Compound & Symmetry & Case & Theory & Result \\
\hline
Sr3Be2O5 & P21/c & - & r²SCAN+rVV10 & magnetic moment 0.0 μB/atom \\
orthorhombic silver gallium sulfide(010) slab & - & - & r²SCAN & ionization potential 6.2 eV \\
SrNd2Se4 & I-42d & (110) surface & r²SCAN+rVV10 & surface energy 0.9 J/m2 \\
BaMg$_2$O$_3$ & P$\bar{3}$m1 & - & r²SCAN & formation energy -2.6 eV/atom \\
Fe$_4$Ni$_3$(02$\bar{1}$) slab & P$\bar{1}$ & - & r²SCAN & work function 4.9 eV \\
LiZnP & F-43m & - & derived from HSE06, and from the study of doping limits (r²SCAN, against HSE06's band edges) & span between the two doping limits 1.52 eV \\
Hf$_5$NiSn$_3$ & P6$_3$/mcm & - & LDA & shear modulus 69 GPa; Young's modulus 178 GPa \\
Pd$_4$In$_3$ & R$\bar{3}$ & - & r²SCAN & theoretical band gap 0.0 eV \\
HfSnO$_4$ & Cmmm & - & HISS & theoretical band gap by HISS 5.12 eV; theoretical excess of the least direct gap over the band gap by HISS 0.00 eV \\
Hf$_2$Sb$_3$Te & P4mm & - & r²SCAN+rVV10 & bulk modulus 94 GPa \\
Sr$_3$Sn$_2$O$_7$ & I4/mmm & - & r²SCAN & density 5.96 g/cm³; energy above competing phases 14 meV/atom; cohesive energy 5.21 eV/atom \\
Ti4BeN2 & Cmcm & vacancy: N & r²SCAN, with the LDA for the positron & positron lifetime in the perfect crystal 131 ps; share of the positron within 2 Å of the missing N 10 % \\